DFT-PBEsol gives AgAu in R$\bar{3}$m a density of electronic states g(E) within roughly 0.2 eV on either side of the Fermi level of 0.274 states/eV per atom, an avg. Fermi velocity v$_{F}$ of 13.37 10⁵ m/s and a structural energy difference relative to the P21/m form of 6.18 meV/atom.